Simulation summary

- triclinic WCuO$_4$, (110) surface, 3.4 Å thin film: LDA (remark: not the ground state; doubtful) WF 6.9 eV
- HfBa$_2$OS$_3$ in Immm, no. 71, (010) surface, 12.4 Å thin film: MACE-MPA-0 (machine-learned potential) γ$_{surf}$ 0.6 J m-2
- GaZnAu$_2$Sr in I$\bar{4}$m2, no. 119, neutral Ga on the Au site (GaAu), supercell size: 25 atoms, reference: pure elements: SevenNet-0 (machine-learned potential) formation enthalpy 0.4 eV
- Cd$_7$STe$_6$ in R3m, no. 160, neutral Te vacancy (VTe) (site 3 of 6), supercell size: 42 atoms, reference: pure elements: TM (remark: doubtful: it includes the strain energy of another functional's geometry) formation enthalpy 2.6 eV
- Pt3Al in Pm-3m, (311) surface, 7.0 Å film: r²SCAN+rVV10 WF 5.2 eV
- Sn$_2$Al$_2$Ba in P4/nmm, no. 129: rev-vdW-DF2 (remark: doubtful) density of states N(E) averaged over approximately E$_F$ ± 0.2 eV 0.390 states/eV per atom
- AuNi, slab model of the (001) surface, ~14 Å thick: optB86b-vdW WF 5.2 eV
- Mn4FePtNi4 in P4/m, (110) surface, 4.7 Å film: PBEsol+DMFT largest screened d-shell local moment in the paramagnetic phase 3.975 Bohr magnetons, maximum instantaneous local moment of a d shell 4.048 Bohr magnetons
- Ta2V3Rh in P63/mmc, Hf substituting for Ta, 1 in 12: r²SCAN+SOC density of states N(E) averaged over approximately E$_F$ ± 0.4 eV 0.895 states/eV per atom
- ordered In$_{0.5}$Al$_{0.5}$P$_{0.25}$Sb$_{0.75}$ in Pm, no. 6, Sb-site Si (SiSb) (site 1 of 3), site fraction 1/12: r2SCAN (remark: doubtful) ΔE$_{sub}$ 0.8 eV
- NiFeCaSi$_2$ in I$\bar{4}$m2, no. 119: r2SCAN volume 15 Å³ per atom
- ordered Ta$_{0.5}$Nb$_{1.5}$SnO$_6$ in P1, no. 1: PBEsol volume 13 Å³ per atom
- In6GaAs2Sb5 in R3m: r²SCANh computed energy gap between occupied and unoccupied states 0.094 eV
- MgCd3Te4 in I-42m, neutral Te vacancy, 32-atom cell: r2SCAN mean outward NN displacement Δr around the defect -0.311 Å, displacement d$_{max}$ of the most displaced host atom 1.156 Å
- AlGa3Ti2O10 in Cm: r2SCAN (remark: doubtful) harmonic average of the effective mass of holes over crystal directions 1.615 m_0
- ScAu8Ag2, (100) film, about 14 Å thick (on the ordered crystal's own axes), with Li for the outermost Ag: HSE06 (remark: doubtful) density of states N(E) averaged over approximately E$_F$ ± 0.2 eV 0.204 states/eV per atom
- Zr$_6$N$_6$TeS$_2$ in P$\bar{3}$1m, no. 162: LDA (remark: doubtful: the gap is so narrow that the bands may be inverted) effective mass of electrons 0.42 m_0
- Ag$_8$Sb in I4/mmm, no. 139: MACE-MPA-0 (machine-learned potential) E$_f$ 0.0 eV per atom
- BeO in Pm$\bar{3}$n, no. 223, O-site Cl (ClO), site fraction 1/24: r2SCAN a-axis length 4.706 Å, mean distance between the dopant and its 4 nearest neighbours 2.034 Å, ΔV/V (per-atom volumes) 4.218 %
- Ti$_5$SiCN$_3$ in Imm2, no. 44: PET-MAD-S 1.6 (machine-learned potential) volume 11 Å³ per atom
- FeYF$_6$ in Fm$\bar{3}$m, no. 225: LDA (remark: doubtful) effective mass of electrons 3.96 m_0
- CrCoP$_2$ in P2$_1$/m, no. 11, (001) surface, 5.8 Å thin film: PBEsol+DMFT largest screened d-shell local moment in the paramagnetic phase 1.647 Bohr magnetons, maximum instantaneous local moment of a d shell 2.507 Bohr magnetons
- Ga$_4$Au$_3$PdY$_2$ in P$\bar{4}$m2, no. 115, neutral Ga vacancy (VGa) (site 3 of 3), supercell size: 30 atoms, reference: pure elements: HSE06 (remark: doubtful: it includes the strain energy of another functional's geometry) formation enthalpy 1.2 eV
- SnY$_4$PTe$_2$ in P2/m, no. 10, Te-site Se (SeTe) (site 1 of 2), site fraction 1/8: r2SCAN ΔE$_{sub}$ -0.5 eV
- GaZn$_8$Mg$_3$ in Cm, no. 8, neutral Zn vacancy (VZn) (site 4 of 6), supercell size: 36 atoms, reference: pure elements: r²SCAN+D3(BJ)-ATM formation enthalpy 0.4 eV
- NiRu$_4$ in Immm, no. 71, (010) surface, 3.7 Å thin film: HSE06 computed band gap E$_g$ 0.0 eV
- ordered HfNbS$_{2.5}$Te$_{1.5}$ in Pm, no. 6: MGGAC density of states N(E) averaged over approximately E$_F$ ± 0.4 eV 0.474 states/eV per atom
- HgMg$_2$Se$_2$Te in Cmc2$_1$, no. 36: SevenNet-0 (machine-learned potential) volume 30 Å³ per atom
- ZrTiV4Ge4 in P4/m: LDA (VWN) density of states N(E) averaged over approximately E$_F$ ± 0.4 eV 0.673 states/eV per atom
- Nb$_7$Ti in I4/mmm, no. 139, (100) surface, 4.6 Å thin film: r2SCAN γ$_{surf}$ 2.2 J m-2
- GaAgSr$_2$ in Amm2, no. 38: PBEsol wavenumber of the lowest-lying optical phonon at the Brillouin zone centre (negative if imaginary) 84.44 cm^-1
- CuRuO$_4$ in Pnc2, no. 30: PBEsol density of states N(E) averaged over approximately E$_F$ ± 0.4 eV 0.581 states/eV per atom